Computed values

CdZn4S4Te(11-20) surface in R3m, No. 160, 4.0 Å film | PBE+D3(BJ) | ionization potential (IP) 5.99 eV
tetragonal SnF2, In_Sn, 12.5% In | DFT (PBEsol) | lattice parameter along the a axis 5.052 Å | c 8.050 Å | mean dopant-site bond length (CN = 4) 2.205 Å | relative variation of the volume per atom -1.540 %
InGaAlAs3 in Cm, No. 8 | DFT (PBEsol) | atomic volume 24.5 Å³/atom
Hf2SnS6 in C2/m, No. 12 | rev-vdW-DF2 | m_e* 0.59 m_e
In2Ga2SSe3 in Cm, No. 8 | PET-OMAD-S+D3(BJ) (machine-learned potential) | E_f -0.50 eV per atom
normal spinel Mg2SnO4 in Fd-3m | rigid-ion Morse (force field) | atomic volume 11.6 Å³/atom
NbSe2 in P63/mmc, No. 194, two-dimensional (2D) nanosheet, 2 layers | r2SCAN meta-GGA | DOS within ~0.2 eV of E_F 0.831 states/eV per atom
BaRuNiAs2 in I-4m2, neutral Ru vacancy, 25-atom cell, from the pure elements | rev-vdW-DF2 | defect formation enthalpy ΔH_f 0.23 eV
Sc3InN4 in P4/mmm, No. 123, O_N (next to 6 Sc), 1 in 16 | MACE-MPA-0 (machine-learned potential) | substitution energy E_sub -3.06 eV
Mg3Zn2O5(001) surface in Immm, No. 71, 15.1 Å film | PBE+D2 | EA 4.47 eV
HfZnO3 in R32, neutral F interstitial, 40-atom cell | DFT (PBEsol) | displacement d_max of the most displaced host atom 0.947 Å
orthorhombic BaH2(100) surface, 13.3 Å film | SCAN | ionization potential (IP) 4.98 eV